the reaction SiF2* → SiF* + F* on W(110) by RPBE//rev-vdW-DF2 (remark: not checked against measurements) → reaction energy with each species adsorbed separately -0.37 eV
amorphous InGaZnO4 (a-InGaZnO4), O atom (bonded to 2 In and 2 Zn; 3.99 Å from the defect) at an O vacancy holding one H (charge -1; as H on metal; the missing O was bonded to 1 In, 1 Ga and 1 Zn; nearest metals In at 1.5 Å, Ga at 1.6 Å, Ga at 2.6 Å, Ga at 3.5 Å and Ga at 3.6 Å) by HSE06 on r2SCAN geometries (remark: such values missed their lab check; a learned potential made the glass; the structure isn't a minimum in HSE06; metals trap two of the electrons, and in HSE06 such forms are almost never as stable as charge +1) → nuclear quadrupole coupling constant C_Q of ¹⁷O 2.21 MHz
gas-phase protolysis Ru(EtCp)(dmpd) + HCl → Ru(EtCp)Cl + Hdmpd, Hdmpd: 2,4-dimethyl-1,3-pentadiene, dmpd: 2,4-dimethylpentadienyl by transition-state theory with Eckart tunneling on r2SCAN-D4//ωB97X-D3(BJ) (remark: the same calculation in ωB97M-V missed its lab check on rates) → decadic logarithm of the reaction rate constant in cm³ per molecule per second at 100 °C in the high-pressure limit -20.0, decadic logarithm of the reaction rate constant in cm³ per molecule per second at 200 °C in the high-pressure limit -18.2, decadic logarithm of the reaction rate constant in cm³ per molecule per second at 300 °C in the high-pressure limit -17.4, decadic logarithm of the reaction rate constant in cm³ per molecule per second at 400 °C in the high-pressure limit -16.8
reaction Ru(cymene)(chd)* → Ru(cyclo[C(CH(CH3)2)CHCHC(CH2)CHCH])(chd)* + H* on Ru(0001) precovered with 3.8 NH per nm², 1.59 nm² cell, chd: 1,3-cyclohexadiene, cymene: p-cymene by RPBE//rev-vdW-DF2 (remark: the reactant is unbound in this method, so this means little) → transition-state energy relative to the adsorbed reactant 1.86 eV
PtSi (Pnma), unsupported 0.72-nm-thick nanosheet with (010) faces, made, 4 atomic layers by RPBE on rescaled r2SCAN geometries (remark: not checked against measurements) → energy per atom relative to the bulk crystal at 0 K 0.332 eV atom⁻¹, (E − E_bulk)/A at 0 K (A the nominal surface area) 1.25 J/m^2
bare NiSi (010) substrate (Pnma axes, b < a, c), reacted HF (split into F (on Si) and H (on Si)), coverage 0.89 per nm² by r2SCAN on r2SCAN+rVV10 geometries (remark: the thin slab distorts; the surface is metastable, as it has a lower form; other products may be lower) → work function after adsorption 4.95 eV
surface decomposition of CH3I* to CH3* + I* on the Si termination of tetragonal-phase WSi2(112) by RPBE//rev-vdW-DF2 → transition-state energy relative to the adsorbed reactant 0.50 eV, apparent activation energy relative to the gas-phase reactant 0.49 eV
polar orthorhombic (Pca21) HfO2 with Mg on 9.38% of the cation sites and compensating vacancies on 4.69% of the O sites, stress-free, one quasi-random Hf29Mg3O61 cell, single domain, axis 1 the long one and 3 along the polarization as counted from fluorite by r²SCAN (remark: not checked against measurements; functionals disagree widely) → piezoelectric stress coefficient e33 -0.80 C/m2
sapphire (Al2O3), H interstitial defect next to O-site C (H_i–C_O), charge +3, atom: C with 1 H at 1.06 Å, 2 O at 1.47 to 1.51 Å and 2 Al at 2.14 to 2.25 Å, part of the defect by PBEsol ΔSCF on r2SCAN geometries (remark: such values missed their lab check; less sure, as charge may have moved towards the hole) → C 1s core-level binding energy shift relative to substitutional C on the Al site in charge state +1 -2.89 eV
non-crystalline In–Ga–Zn oxide with [In]:[Ga]:[Zn] = 3:1:1, In atom (bonded to 5 O at 2.05 to 2.27 Å), defect-free, quenched sample 1 by r²SCAN (remark: such values missed their lab check, which had only other elements; a learned potential made the glass) → ¹¹⁵In quadrupolar coupling constant C_Q 330 MHz, asymmetry η_Q of the quadrupole coupling tensor 0.29
aqueous-phase scission of the Si-C linkage by F⁻ in the SiF3-CH3 cluster representing a low-κ organosilicate dielectric, no further explicit waters, etchant at 1 mol/L, associative path by LC-ωPBE-D3(BJ)/SMD//B3LYP-D4 (remark: this method missed its lab check; no saddle was found, so a constrained structure stands in for it; with so few waters the separated reactants lie too high, so the etchant seems too reactive) → Gibbs energy of the second transition state relative to the separated reactants (Si-C breaks, 25 °C) 186.7 kJ/mol
HfZrO4 (Pc), Mg on Hf's site, polar orthorhombic phase, Hf and Zr in alternate (001) planes, charge -2, atom: Zr with 7 O at 1.98 to 2.28 Å, 3.6 Å from the defect by r2SCAN ΔSCF (remark: such values missed their lab check, which had only other elements) → change in zirconium 3d binding energy from its perfect-crystal value -0.45 eV, initial-state contribution to the Zr 3d core-level shift relative to the perfect crystal -0.46 eV, final-state contribution to the Zr 3d core-level shift relative to the perfect crystal 0.01 eV
Ta at the Σ19 (116)[1-10] symmetric tilt grain boundary in bcc Mo, one solute atom per 0.61 nm² by r²SCAN (remark: not checked against measurements) → free surface segregation energy E_seg (bulk Mo substitutional reference, most stable site on either fracture surface, exothermic negative) 0.09 eV
layered hexagonal (held flat) GaN with Li on 2.08% of the cation sites and Zr on 4.17% of the cation sites, stress-free, one quasi-random Ga45Zr2LiN48 cell by HSE06 on r2SCAN+rVV10 geometries (remark: not checked against measurements) → ΔE_VBM with respect to the wurtzite phase (aligned at anion sites) 0.18 eV, ΔE_c relative to wurtzite (anion-aligned) -0.01 eV
polar orthorhombic (Pca21) Hf0.5Zr0.5O2 with Y on 12.5% of the cation sites and compensating vacancies on 3.12% of the O sites, stress-free, one quasi-random Hf14Zr14Y4O62 cell, single domain, axis 1 the long one and 3 along the polarization as counted from fluorite by HSE (remark: not checked against measurements; functionals disagree widely) → piezoelectric coefficient d33 -0.3 pm/V, effective piezoelectric coefficient d33,f of a clamped film along c -0.87 pm/V
zinc-blende SiGe (F-43m), Sb migration by the interstitial mechanism, an ordered alloy, path: the lowest for long-range travel within one plane, charge -1 by GGA-PBEsol (remark: not checked against measurements) → migration energy ΔE_m 0.74 eV
α-O2Te, Te-site Mg (MgTe), with the pure elements as reservoirs by HSE (remark: not checked against measurements) → formation energy ΔE_f with the Fermi level at the center of the bandgap -3.23 eV, most stable charge state with the Fermi level at midgap -2 e, formation energy E_f of the defect with charge 0 for a Fermi level at the top of the valence band -1.21 eV, formation energy E_f of the defect with charge -2 for a Fermi level at the top of the valence band 0.97 eV
C_Si at the (113) twin boundary in C54 TiSi2, one solute atom per 0.72 nm², with a the shortest axis and c the longest by GGA-PBEsol (remark: not checked against measurements; the solute relaxes over 1 Å off that site) → E_seg at the most stable segregation site, relative to a substitutional site in bulk TiSi2 (negative if bound) -1.90 eV
amorphous Na2Si2O5, reaction Si-O + H2O → Si-OH + H-O of one molecule with one Si-O bond, at one 1.58 Å bond picked as typical, with the attacked Si bonded to 4 O, and the leaving O to 1 Si and 3 Na at angles of 92°, 108° and 132° to the bond by r2SCAN+rVV10 (remark: a learned potential made the glass; the attacked bond doesn't fully break) → calculated HOMO–LUMO gap of the transition-state cell at Γ 4.12 eV, calculated supercell band gap at Γ in the product state 4.11 eV
gas-phase dissociation ZnMe(hmds)⁻ → Zn(hmds)⁻ + CH3, hmds: bis(trimethylsilyl)amido by ωB97M-V//ωB97X-D3(BJ) (remark: not checked against measurements; the ion is at best metastable) → energy of dissociation at 0 K 1.37 eV
O2Si (P3_121), α-quartz structure, in biaxial tension in (0001), equal strains in the plane, free along its normal by r²SCAN (remark: not checked against measurements; approximate; only a few wavevectors were tested) → ideal strength (true stress, limited by phonon instability) 50.1 GPa, biaxial ε_eng at instability onset 33.9 %
CZr (Fm-3m), vacancy-assisted Ru migration, on Zr's site, paired with a vacancy of Zr by RPBE on r2SCAN geometries (remark: not checked against measurements; a lower resting form isn't counted) → binding energy of the solute–vacancy pair (positive values mean binding) 1.24 eV
5-layer stack of MoS2 in AbA BcB CaC AbA BaB stacking, sites lettered from the bottom, anions in capitals by rev-vdW-DF2 (remark: not checked against measurements) → in-plane lattice parameter a constrained to the monolayer value 3.163 Å, per-interface interlayer cohesive energy 22.69 meV/Å^2, electrostatic potential offset between vacuum plateaus (top minus bottom) -189.3 mV, perpendicular 2D polarization P_⊥ (positive from bottom to top) -1.676 pC/m
zinc-blende GaP (F-43m), Al on Ga's site, neutral, 1e20 defects/cm³ by HSE06 (partly with r2SCAN force constants) + T-matrix and Boltzmann transport (remark: the same calculation in r2SCAN missed its lab check) → drop in κ_lat at T = 300 K 27 %, extra thermal resistivity at T = 300 K 3.2 m K/kW